Calculated properties

orthorhombic LuZn2 (Imma), (110) facet, t_film = 7.3 Å by HISS (remark: doubtful: it includes the strain energy of another functional's geometry) → E_surf 1.52 J/m2
rhombohedral In2GaN3 (R3), neutral V_Ga center (site 1 of 2), supercell size: 24 atoms by r2SCAN → theoretical largest spacing between adjacent energy levels near the Fermi level 0.226 eV, theoretical energy separation between the highest filled and lowest empty states 0.226 eV